Calculated properties

compound, symmetry, system, method, remark, defect formation energy [eV]
Cd3SSe2, "I-4m2, tetragonal", "neutral Cd monovacancy (V(Cd)) (next to 4 Se), relative to the pure elements, supercell of 30 atoms", PBE, doubtful: it includes the strain energy of another functional's geometry, 3.23